DFT results

Crystal & Symmetry & System & Functional & Remark & Result \\
\hline
D022 TaPd3 & I4/mmm & Zn substituting for Pd (site 1 of 2), 1 in 27 & PBEsol & - & substitution energy 0.39 eV \\
Hf8AgAu7In8 & P-4m2 & far pair & PBE0 & doubtful: it includes the strain energy of another functional's geometry & pair interaction energy E$_{int}$ (negative values indicate attraction) -0.003 eV \\
Hf$_2$VTe$_6$ & C2/m & - & rVV10 & - & heat of formation -0.55 eV atom⁻¹ \\
CaYAgCu & F$\bar{4}$3m & lead on the silver site (Pb$_\text{Ag}$), 1 of 8 replaced & r2SCAN & doubtful & substitution energy -0.92 eV \\
H$_3$CdSI$_3$ & P1 & - & LDA & - & effective mass of electrons 0.27 m_0 \\
ordered Ta$_{0.5}$Nb$_{2.5}$W & I4/mmm & (100) facet, 11.4 Å thick film & r2SCAN & - & mean NN distance 2.749 angstrom; slab thickness d between the centres of the outermost atoms 9.112 angstrom; shortest nearest-neighbor distance 2.682 angstrom \\
NbIr & - & (101)-oriented film, thickness of about 9 Å, with substitution of the outermost Nb by Mn & MGGAC & - & work function φ 4.46 eV \\
Fe$_3$CoPtNi & Amm2 & - & GAM & - & DOS within ~0.4 eV of E$_F$ 0.883 states/eV per atom; spin polarization P close to the Fermi level -69.30 %; highest spin magnetic moment among all atomic sites 2.938 μB \\
Rb$_8$SiGeO$_8$ & P1 & - & MACE-MPA-0 (machine-learned potential) & - & S-wave velocity of the polycrystalline material 1.332 km/s; Debye temperature from elastic constants 161.3 K \\
pyrite-type stannic oxide & Pa$\bar{3}$ & molybdenum on the tin site (Mo$_\text{Sn}$), 25% Mo-doped & PBEsol+DMFT & - & max. long-lived d moment (PM state) 1.809 μB; largest unscreened (instantaneous) d-shell local moment 2.152 μB \\
Nb$_2$Co$_3$Zn$_2$ & R$\bar{3}$m & (10$\bar{1}$1) facet, 10.7 Å thick film & r2SCAN & - & mean NN distance 2.391 angstrom; slab thickness d between the centres of the outermost atoms 9.663 angstrom; shortest nearest-neighbor distance 2.279 angstrom \\
HfZrBi & I4mm & (110) facet, 10.6 Å thick film & HSE06 & - & computed band gap 0.00 eV \\